formula & space group & system & theory & result \\
\hline
perovskite CaHfO$_{3}$ & - & Cl in an interstitial position ($\mathrm{Cl_{i}}$) & r²SCAN, against HSE06's band edges & donor ionisation energy (E$_{C}$ − E$_{D}$) 3.89 eV; ionization energy of the deepest defect level, measured from the nearer band edge 2.26 eV; acceptor ionization energy 2.26 eV \\
magnesium zinc oxide Mg$_{3}$ZnO$_{4}$ & Pm$\bar{3}$m, No. 221 & H in an interstitial position ($\mathrm{H_{i}}$) & r²SCAN, against HSE06's band edges & donor ionisation energy (E$_{C}$ − E$_{D}$) 0.57 eV; ionization energy of the deepest defect level, measured from the nearer band edge 0.57 eV; E$_{f}$(H_i⁺, E$_{F}$ = E$_{VBM}$) 0.06 eV \\
magnesium cadmium telluride MgCd$_{3}$Te$_{4}$ & I$\bar{4}$2m, No. 121 & H in an interstitial position ($\mathrm{H_{i}}$) & r²SCAN+rVV10, against HSE06's band edges & donor ionisation energy (E$_{C}$ − E$_{D}$) 0.90 eV; acceptor ionization energy 1.12 eV; ionization energy of the deepest defect level, measured from the nearer band edge 0.90 eV; E$_{f}$(H_i⁺, E$_{F}$ = E$_{VBM}$) 1.10 eV \\
magnesium mercury telluride Mg$_{2}$HgTe$_{3}$ & Pnnm, No. 58 & Li substitutional on Mg ($\mathrm{Li_{Mg}}$) & r²SCAN+rVV10, against HSE06's band edges & donor ionisation energy (E$_{C}$ − E$_{D}$) 1.53 eV; acceptor ionization energy 0.41 eV; ionization energy of the deepest defect level, measured from the nearer band edge 0.41 eV \\